Calculated properties

transition-state theory on r2SCAN+rVV10 gives bis(ethylcyclopentadienyl)ruthenium adsorbed on a full inhibitor layer of butyl(dimethylamino)dimethylsilane (bound by SiMe2(nBu)(NMe2) + H* → SiC6H15* + C2H7N; 2.1 per nm²), less one molecule per cell, on a-SiO₂ with an OH site density of 4.1 sites/nm² (1.45 nm² cell) (remark: not checked against measurements; one patch of a glass that a learned potential made; the slab has a lower form; with estimated vibrations) an Arrhenius activation energy for molecular desorption (250 °C) of 1.01 eV, a log10 of the frequency factor for molecular desorption in s⁻¹ at 250 °C of 18.2, a decadic logarithm of the molecular desorption rate constant in s⁻¹ at 150 °C of 6.2, a decadic logarithm of the molecular desorption rate constant in s⁻¹ at 250 °C of 8.5 and a decadic logarithm of the molecular desorption rate constant in s⁻¹ at 350 °C of 10.1.